volume diffusion of Re in fcc Rh
functional: RPBE
remark: the same calculation in r2SCAN missed its lab check; not relaxed in its magnetic state
Re–V pair migration energy (Rh sites): 2.55 eV